| formula | symmetry | method | result |
|---|---|---|---|
| Ti5Re2Zn | P4/mmm | r2SCAN meta-GGA | formation enthalpy -0.31 eV per atom |
| W2Se3S | P-6m2 | r2SCAN meta-GGA | m_e* 0.83 m0 |